Calculated properties

## bare Rh(111), surface Rh atom (bonded to 9 Rh, and to N of the adsorbate; 0.1 Å above the adsorbate-free surface's top heavy atom) beside reacted SiH(NMe2)3 (split into C6H18N3Si (on Rh) and H (on Rh)), coverage 1.01 per nm²
r2SCAN on r2SCAN+rVV10 geometries results
remark: other products may be lower
Bader charge of Rh (ground state): 0.08 e
Bader charge of Rh (with the core hole, counting its charge): -0.04 e